Simulation summary

r²SCAN+D3(BJ) gives MoReS8W2 in P-6m2 (at 0.5 GPa) a lattice parameter along the a axis of 3.174 Å, a c-axis lattice parameter of 24.37 Å, a mass density of 7.080 g/cm^3, an avg. NN distance rNN of 2.399 Å, a minimum first-shell coordination distance d_min of W of 2.406 Å and a distance from tungsten to the furthest atom in its first coordination sphere of 2.406 Å.
PBE+D3(BJ) predicts that BGaNSb in P-6m2 (at 1 GPa) has a lattice parameter along the a axis of 3.502 Å, a c-axis lattice parameter of 7.045 Å, a mass density of 4.799 g/cm^3, an avg. NN distance rNN of 2.022 Å and a mean distance d_avg of the 3 nearest atoms from the Sb site of 2.022 Å.